* VNi3P3 (space group P2_1/m): r²SCAN+rVV10 atomic volume 12.0 Å³ per atom
* LaTiO2N (space group Pna21): r²SCANh calculated minimum direct band gap 2.83 eV, calculated SOC-corrected band gap 2.81 eV, volumetric mass density 6.27 g/cm³, ΔE vs. competing phases 22 meV atom⁻¹
* Mo5P3 (space group P2_1/m): r²SCAN+rVV10 volumetric mass density 8.30 g/cm³, ΔE vs. competing phases 30 meV atom⁻¹, cohesive energy per atom 5.60 eV atom⁻¹, density of states at the Fermi level 0.51 per eV per atom
* Co3TiS5 (space group P-3m1): r²SCAN+rVV10 E_form -0.82 eV atom⁻¹
* antiperovskite Fe3PdN: r²SCAN maximum local magnetic moment 2.70 μB, μ_0M 1.80 T, absolute value of the spin polarization at E_F 80 %, energy advantage of parallel spin alignment over the best alternative arrangement 115 meV per magnetic atom
* Ba4Au2BiSb (space group P4/mmm): r²SCAN+rVV10 K_0 36 GPa
* Ta5W2Fe6 (space group R-3m): r²SCAN atomic volume 14.5 Å³ per atom
* Ti6MnGe (space group P21/m): r²SCAN atomic volume 16.4 Å³ per atom
* AlSnF7 (space group Cmcm): r²SCAN atomic volume 12.1 Å³ per atom
* GeSi2Se6 (space group Fdd2): r²SCAN+rVV10 calculated bandgap 2.10 eV
* BiSbCl8 (space group Pnma), (001) face: r²SCAN surface energy 0.03 J m⁻²
* Rb4K2Zr2Se2BrClF8 (space group P4mm): HSE calculated SOC-corrected band gap 4.58 eV
* MnTaNb2S6 (space group P-3m1): r²SCAN+rVV10 (remark: the magnetic order is undecided) maximum local magnetic moment 4.16 μB, μ_0M 0.00 T, absolute value of the spin polarization at E_F 0.00 %, energy advantage of parallel spin alignment over the best alternative arrangement 0.0 meV per magnetic atom
* KAl23O34 (space group Amm2): r²SCAN, harmonic minimum optical phonon frequency at q = 0 (r2SCAN, imaginary given as negative) 39 cm⁻¹, largest vibrational wavenumber at the Brillouin-zone centre (r2SCAN, LO shift omitted) 1070 cm⁻¹, lowest wavenumber of the cell-doubling phonons calculated with r2SCAN (negative if imaginary) -87 cm⁻¹, r2SCAN most negative phonon frequency (0 if no imaginary modes) -87 cm⁻¹, highest r2SCAN phonon frequency 1083 cm⁻¹
* ZnSi2O5 (space group P21/c): r²SCAN+rVV10 volumetric mass density 3.43 g/cm³, ΔE vs. competing phases 24 meV atom⁻¹, cohesive energy per atom 5.89 eV atom⁻¹
* NiSi2S5 (space group C2/m): r²SCAN+rVV10 E_form -0.54 eV atom⁻¹
* AlVSiBO6 (space group C2): r²SCAN+U calculated bandgap 3.45 eV
* Cs2Ga6Ge3Te14 (space group P-3m1): r²SCAN+rVV10 net magnetic moment μ 0.00 μB per atom
* BaSrGa2Se5 (space group Pbca): r²SCAN+rVV10 calculated minimum direct band gap 2.22 eV
* VPd4Cu3 (space group Im-3m): r²SCAN maximum local magnetic moment 1.77 μB, μ_0M 0.00 T, absolute value of the spin polarization at E_F 0.00 %, energy advantage of parallel spin alignment over the best alternative arrangement -24 meV per magnetic atom
* tetragonal FeCr2O4: r²SCAN+U E_form -2.17 eV atom⁻¹ [experiment: FeCr2O4 (chromite, Fd-3m): formation enthalpy = -1444.7 kJ/mol, or -2.139 eV/atom (298 K)]
* K2PrCl5 (space group Pnma), (101) face: r²SCAN+rVV10 surface energy 0.31 J m⁻²
* Ba4Sb2Se (space group I-42d), (112) face: r²SCAN+rVV10 surface energy 0.60 J m⁻²
* BaZn4O5 (space group I4/mcm): r²SCAN atomic volume 15.4 Å³ per atom
* Ni3(PO4)2 (space group R-3m): r²SCANh E_form -2.02 eV atom⁻¹
* V3Fe5Zn2 (space group P4mm): r²SCAN net magnetic moment μ 0.34 μB per atom
* La2Ge2VN5 (space group Cmc2_1), spin polarisation off: r²SCAN calculated bandgap 0.00 eV
* CaLu2(NO3)8 (space group I-4): HSE net magnetic moment μ 0.00 μB per atom
* BaHfWO6 (space group P-1): r²SCAN E_form -3.12 eV atom⁻¹
* SrLa2ZnO5 (space group P4/ncc): r²SCAN atomic volume 15.1 Å³ per atom
* V2MoSe6 (space group P-3m1): r²SCAN+rVV10 E_form -0.82 eV atom⁻¹
* Li3FeN2 (space group I-42d): HSE calculated bandgap 3.12 eV